At the HSE06 level, the Se–vacancy pair in diamond cubic Si (charge -1, spin 1/2, about Cs symmetry, nucleus: Si with 4 Si at 2.36 Å, 4.08 Å from the atom with the most spin, mean of 2 alike) (remark: sensitive to the k-mesh; the isotropic part lacks core polarization) shows an isotropic HFCC of ²⁹Si of -15.8 MHz and a silicon-29 dipolar hyperfine coupling constant (A∥ − A_iso)/2 of -2.03 MHz.

According to HSE06, B on Si's site next to a vacancy of Si in zinc-blende SiGe (F-43m) (an ordered alloy, charge -1, spin 1, about Cs symmetry, nucleus: Si with 4 Ge at 2.40 to 2.43 Å, 5.74 Å from the atom with the most spin, mean of 2 alike) (remark: the isotropic part lacks core polarization) has an isotropic HFCC of ²⁹Si of -13.4 MHz and a silicon-29 dipolar hyperfine coupling constant (A∥ − A_iso)/2 of -3.18 MHz.

According to HSE06, a C interstitial in β-Si3N4 (charge 0, spin 1, about Cs symmetry, nucleus: Si with 4 N at 1.72 to 1.74 Å, 3.3 Å from the atom with the most spin, mean of 2 alike) (remark: the isotropic part lacks core polarization) has an isotropic HFCC of ²⁹Si of -3.08 MHz and a silicon-29 dipolar hyperfine coupling constant (A∥ − A_iso)/2 of -0.47 MHz.

According to r2SCAN on HSE06 geometries, substitutional Cr on the Si site in alpha-quartz SiO2 (charge -1, spin 3/2, about C2 symmetry, nucleus: Si with 4 O at 1.57 to 1.63 Å, 3.2 Å from the atom with the most spin, mean of 2 alike) (remark: the isotropic part lacks core polarization) has an isotropic HFCC of ²⁹Si of -10.4 MHz and a silicon-29 dipolar hyperfine coupling constant (A∥ − A_iso)/2 of -0.77 MHz.

At the r2SCAN on HSE06 geometries level, a N vacancy defect in sinoite (Si2N2O) (charge -2, spin 1/2, about C1 symmetry, nucleus: Si with 1 O at 1.69 Å, 2 N at 1.77 to 1.80 Å and 1 Si at 2.37 Å, 2.37 Å from the atom with the most spin) (remark: the isotropic part lacks core polarization) shows an isotropic HFCC of ²⁹Si of -69.3 MHz and a silicon-29 dipolar hyperfine coupling constant (A∥ − A_iso)/2 of -14.0 MHz.

According to HSE06, interstitial O in 4H-SiC (P63mc) (4H polytype, charge -1, spin 1/2, about Cs symmetry, nucleus: Si with 1 O at 1.63 Å and 3 C at 1.86 to 1.88 Å, with the most spin) (remark: this charge is never the stable one; probably depends on the cell's size; the isotropic part lacks core polarization) has an isotropic HFCC of ²⁹Si of -112 MHz and a silicon-29 dipolar hyperfine coupling constant (A∥ − A_iso)/2 of -18.8 MHz.